{"compound": "CsScH2P2O8", "space_group": "P21/c, no. 14", "system": "+4.5% uniaxial strain along [100]", "method": "DFT-r2SCAN", "static dielectric constant": 8.6}
{"compound": "C7H11NO5", "space_group": "P-1, no. 2", "system": "+2% uniaxial strain along [010]", "method": "r2SCAN+D3(BJ)", "calculated energy band gap [eV]": 2.98}
{"compound": "Nb2V2Si3", "space_group": "C2/m, no. 12", "method": "DFT-PBEsol", "average volume per atom [Å³ per atom]": 14.3}
{"compound": "C28H24N2O4Te4", "space_group": "P-1, no. 2", "method": "HSE06+D3", "calculated smallest valence-to-conduction band gap at the same k-point [eV]": 1.557}